cubic HfC (hafnium carbide) (space group Fm-3m, No. 225), brittle cleavage parallel to the (111) crystallographic plane, cleaved between atomic layers 1.34 Å apart, one surface Hf-terminated and the other C-terminated by r²SCAN (remark: not checked against measurements; r2SCAN probably overstates the clean faces' magnetism; may depend on the slab's thickness) -> relaxed work of separation W_sep in the 1×1 surface cell (both surfaces combined) 10.50 J/m²
SiO2(101) (α-cristobalite, 4.9 single silanols/nm²), band of the O-H stretch of hydrogen-bonded OH bonded to Ta (one mode per cell) at the reacting site before the step Ta-O-H* + HfCl4 → Ta-O-HfCl3* + HCl (earlier: TaCl5 binds at O-H and loses Cl as HCl, then H2O replaces the grafted group's Cl with OH, releasing HCl (four times)), 1.6 nm² supercell by rev-vdW-DF2 (remark: such values missed their lab check in r2SCAN+rVV10) -> wave number (harmonic) 3325 1/cm